Calculated properties

amorphous InGaZnO4 (cooled at 3 K/ps), O atom (bonded to 1 In, 2 Ga and 1 Zn; to 1 In, 1 Ga and 1 Zn without the defect; 3.60 Å from the defect) at an O vacancy holding one H (charge -1; as H on metal; the missing O was bonded to 1 In, 1 Ga and 2 Zn; nearest metals Zn at 1.6 Å, Zn at 1.9 Å, Ga at 2.2 Å, In at 2.6 Å and Ga at 3.0 Å) / DFT (r2SCAN) (remark: such values missed their lab check; a learned potential made the glass; metals trap two of the electrons, and in HSE06 such forms are almost never as stable as charge +1) / C_Q(¹⁷O) -2.13 MHz / electric field gradient asymmetry parameter 0.47